DFT results

amorphous SiO2 with 4.1 OH per nm², reaction O-[C6H15Si]* + Ru(EtCp)2 → O-Ru(EtCp)* + [C6H15Si]EtCp (Ru(EtCp)2 = bis(ethylcyclopentadienyl)ruthenium) at a full inhibitor layer of butyl(dimethylamino)dimethylsilane (bound by SiMe2(nBu)(NMe2) + H* → SiC6H15* + C2H7N; 2.1 per nm²), less one molecule per cell,, 1.45 nm² cell by ωB97M-V//r²SCAN+rVV10 (remark: not checked against measurements; a higher saddle may lie on the way; from a constrained structure, not a true saddle; one patch of a glass that a learned potential made; the slab has a lower form) => apparent barrier (transition state vs. separated reactants) 3.17 eV, activation barrier from the adsorbed state 4.40 eV